Computed values

With r2SCAN meta-GGA, we obtain for Ir interstitial in a-La₂Si₂O₇ (charge +1, Fermi level at mid-gap, mean over cells' lowest sites) (remark: not checked against measurements; a learned potential made the glass) a solution energy referenced to bulk Ir of 2.97 eV and a solution energy relative to a free Ir atom of -4.13 eV.